DFT results

r2SCAN+rVV10 gives HfGe<sub>2</sub>(010) (Cmcm)/Cd<sub>2</sub>GeAs<sub>4</sub>(001) (Pnma) (remark: this method failed a lab check: work of separation) an interfacial work of separation of 1.36 J m-2.
r2SCAN+rVV10 with HSE06 band edges gives BaSiO<sub>3</sub>(001) (P2<sub>1</sub>2<sub>1</sub>2<sub>1</sub>) with a BN(0001) (P6<sub>3</sub>/mmc) overlayer a valence band lineup (BN measured from BaSiO<sub>3</sub>) of 1.09 eV and a conduction band lineup (BN measured from BaSiO<sub>3</sub>) of 0.147 eV.
r2SCAN+rVV10 gives Al(100) (Fm-3m)/HfSiO<sub>4</sub>(110) (I4<sub>1</sub>/amd) a shortest nearest-neighbor distance across the interface of 1.84 Å and an interface dipole of 0.300 eV.
r2SCAN+rVV10 gives a Fe(110) contact to ML ZrS<sub>3</sub> (remark: the sheet didn't stay whole) an unrelaxed work of separation W<sub>sep</sub> of 3.09 J m-2, a vertical distance between the monolayer and the surface of 1.94 Å, a work function Φ of the contact of 5.01 eV and a vacuum level (VL) shift due to the added sheet of -0.182 eV.
r2SCAN+rVV10 with HSE06 band edges gives BaO(100) (Fm-3m) with a GaAs(100) (F-43m) overlayer a valence band lineup (GaAs measured from BaO) of 2.34 eV and a conduction band lineup (GaAs measured from BaO) of 0.419 eV.
r2SCAN+rVV10 gives Pm-3m LaPd3(111) on P-6m2 WC(11-20), fit 2 an interfacial work of separation of 3.89 J m-2, a shortest nearest-neighbor distance across the interface of 2.29 Å and a contact potential of -1.31 eV.
r2SCAN+rVV10 with HSE06 band edges gives TiAlN<sub>2</sub>(001) (P4/mmm) [rock salt (100)] on an Y<sub>2</sub>GeO<sub>5</sub>(10-1) (C2/c) substrate (remark: this method failed a lab check: a barrier's change between two metals on one substrate) a barrier height Φ<sub>Bn</sub> of 0.520 eV and a barrier height Φ<sub>Bp</sub> of 5.34 eV.
DFT (r2SCAN) gives AgCa on amorphous ZrO2 (remark: a learned potential made the glass) a vacuum work function of the electrode cleaved from the insulator of 2.88 eV and an unrelaxed work of separation of 2.61 J m-2.